Simulation summary

We ran RPBE on Ge atom migration along the coincidence-matched Ir(111)/TiN(111) heterointerface with Ti-terminated TiN (16:13 coincidence cell, rotation angle 13.9°, TiN strained by 0.8% and 0.8%) (remark: the same calculation in r2SCAN missed its lab check; an idealized interface; metastable, as the host can rebuild around the defect) and found that its energy of the pair of substitutional Ge and a vacancy on Ir sites above the most stable state of Ge there is 0.95 eV.